DFT results

- LaGd2Ni9 (R-3m): DFT (r2SCAN) maximum local magnetic moment 7.12 μB, saturation magnetisation μ_0M_s 0.85 T, abs(P(EF)) 45 %
- Al2C (P63/mmc): QSGW with the vertex vertex-corrected QSGW band gap 0.47 eV, minimum direct band gap from QSGW with vertex corrections 1.08 eV